Calculated properties

Q: What does LDA give for W3Te5S [Cm] (remark: doubtful: it includes the strain energy of another functional's geometry)?
A: The alloy formation enthalpy from the R3m parent compounds WS2 and WTe2 is 19.48 meV per atom.

Task: estimate the GGA-PBE result for a (1 1 0)-oriented AgTi2 surface [I4/mmm] (10.4 Å thick layer).
Answer: surface energy per unit area 1.85 J m-2

Task: estimate the GLLB-SC result for a (1 0 0)-oriented CdBaSbF surface [P4/nmm] (9.1 Å thick layer).
Answer: calculated min. direct gap 1.341 eV

Q: What does GGA-PBEsol give for Ga2CaS4 [Cccm]?
A: The unit-cell edge length a is 6.006 Å, the b-axis length is 9.992 Å and the lattice parameter c is 10.05 Å.